Computed values

Task: estimate the GGA-PBEsol result for Si substituting for Sc at the coincidence interface of Al3Sc(111) with N-terminated TiN(111) (one solute atom per 0.87 nm², matched at 1:4 surface cells, rotated by 0°, TiN strained by -3.4% and -3.4%) (remark: the same calculation in r2SCAN missed its lab check; an idealized interface, with no sites tried inside the TiN; the conductor would break within itself first).
Answer: Rice-Wang ΔW_sep per solute, solute retained on the cleaved Al3Sc surface (< 0 embrittling) -0.14 eV

Task: estimate the GGA-PBEsol result for W at the coincidence interface of Ru(0001) with Ti-terminated TiN(111) (one solute atom per 1.01 nm², matched at 16:13 surface cells, rotated by 13.9°, TiN strained by 0.3% and 0.3%) (remark: the same calculation in r2SCAN missed its lab check; an idealized interface, with no sites tried inside the TiN; the conductor would break within itself first).
Answer: Rice-Wang strengthening energy per solute atom (positive = strengthening, negative = embrittling), solute remaining on the Ru surface -0.28 eV

Task: estimate the RPBE result for fcc Cu Σ9 (221)[1-10] symmetrical tilt grain boundary with Mn impurity (one solute per 0.77 nm² of boundary area) (remark: only its sign in r2SCAN was checked against measurements).
Answer: free-surface minus interface segregation energy per solute atom (Rice-Wang, negative = embrittling), with the most stable site on either fracture surface 0.08 eV

Task: estimate the RPBE result for Ni segregant at the Ti-terminated Mo(110)/TiN(111) coincidence interface (Γ = 1/0.98 atoms/nm², 14:13 interface supercell, twisted by 0.8°, TiN lattice strained 0.2% and -2.7%) (remark: the same calculation in r2SCAN missed its lab check; an idealized interface, with no sites tried inside the TiN).
Answer: Rice-Wang ΔW_sep per solute, solute retained on the cleaved TiN surface (< 0 embrittling) -0.34 eV

Q: What does r²SCAN give for fluorine solute at the Σ9 (221)[1-10] coincidence-site-lattice symmetric tilt boundary in bcc molybdenum (one solute per 0.89 nm² of boundary area) (remark: only its sign was checked against measurements)?
A: The free-surface minus interface segregation energy per solute atom (Rice-Wang, negative = embrittling), with the most stable site on either fracture surface is -2.94 eV and the change in the Griffith work of interfacial separation due to the solute (most stable site on either fracture surface) is -0.53 J m-2.

Task: estimate the RPBE result for Cl substituting for Mo at the coincidence interface of tetragonal MoSi2(110) with N-terminated wurtzite AlN(000-1) (Γ = 1/0.71 atoms/nm², 4:9 interface supercell, twisted by 0.1°, AlN lattice strained -2.8% and -3.1%) (remark: the same calculation in r2SCAN missed its lab check; an idealized interface, with no sites tried inside the AlN; the conductor would break within itself first; the fracture surfaces are metastable).
Answer: Rice-Wang ΔW_sep per solute, solute retained on the cleaved MoSi2 surface (< 0 embrittling) -5.44 eV

Task: estimate the RPBE result for interstitial N at the coincidence interface of Al3Sc(111) with Si-terminated 3C-SiC(111) (Γ = 1/1.16 atoms/nm², 4:13 interface supercell, twisted by 13.9°, SiC lattice strained 4.1% and 4.1%) (remark: the same calculation in r2SCAN missed its lab check; an idealized interface, with no sites tried inside the SiC; the conductor would break within itself first; includes a transfer of charge that parted faces wouldn't have).
Answer: Rice-Wang ΔW_sep per solute, solute retained on the cleaved SiC surface (< 0 embrittling) 1.00 eV

Q: What does RPBE give for interstitial F at the coincidence interface of tetragonal MoSi2(110) with N-terminated TiN(111) (Γ = 1/0.71 atoms/nm², 4:9 interface supercell, twisted by 0.1°, TiN lattice strained 0.9% and 0.6%) (remark: the same calculation in r2SCAN missed its lab check; an idealized interface, with no sites tried inside the TiN; the fracture surfaces are metastable)?
A: The Rice-Wang ΔW_sep per solute, solute retained on the cleaved TiN surface (< 0 embrittling) is -1.40 eV.

Q: What does r²SCAN give for Al at the Σ13 (31-40)[0001] STGB in hcp Ru (one solute per 0.83 nm² of boundary area) (remark: only its sign was checked against measurements; the host has moments that may be an artifact)?
A: The free-surface minus interface segregation energy per solute atom (Rice-Wang, negative = embrittling), with the most stable site on either fracture surface is -0.70 eV and the change in the Griffith work of interfacial separation due to the solute (most stable site on either fracture surface) is -0.13 J m-2.

Task: estimate the GGA-PBEsol result for phosphorus substituting for silicon at the Σ3 (112)[1-10] symmetric tilt grain boundary in fluorite CoSi2 (one solute per 1.04 nm² of boundary area) (remark: not checked against measurements; the fracture surfaces are metastable).
Answer: free-surface minus interface segregation energy per solute atom (Rice-Wang, negative = embrittling), with the most stable site on either fracture surface -0.58 eV

Q: What does GGA-PBEsol give for S substituting for Si at the coincidence interface of tetragonal MoSi2(110) with N-terminated WC-type TaN(0001) (Γ = 1/0.71 atoms/nm², 4:9 interface supercell, twisted by 0.1°, TaN lattice strained 2.8% and 2.5%) (remark: the same calculation in r2SCAN missed its lab check; an idealized interface, with no sites tried inside the TaN; the fracture surfaces are metastable)?
A: The Rice-Wang ΔW_sep per solute, solute retained on the cleaved MoSi2 surface (< 0 embrittling) is -2.83 eV.

Q: What does r²SCAN give for Ni segregated at the Σ5 (210)[001] symmetric tilt grain boundary in fcc Rh (one solute per 0.81 nm² of boundary area) (remark: only its sign was checked against measurements; the host has moments that may be an artifact)?
A: The free-surface minus interface segregation energy per solute atom (Rice-Wang, negative = embrittling), with the most stable site on either fracture surface is -0.22 eV and the change in the Griffith work of interfacial separation due to the solute (most stable site on either fracture surface) is -0.04 J m-2.